DFT results

PET-OMat-S (machine-learned potential) run on cubic Ba₂CrSbO₆ in No. 225, biaxial ε∥ = +0.75%, (111) plane finished: lowest ω_opt(Γ) (< 0 if imaginary) = 116.9 cm-1
r²SCAN run on Ru2As3Bi in Pm (remark: doubtful: the gap is so narrow that the bands may be crossed or inverted) finished: calculated bandgap energy = 0.13 eV
r²SCAN run on hexagonal Zr₃AuAl₃Si₂ in No. 189 finished: formation energy per atom = -0.68 eV per atom
r²SCAN+rVV10 run on SrCoS2O8 in C2/m finished: maximum spin magnetic moment on a single atom = 2.652 Bohr magnetons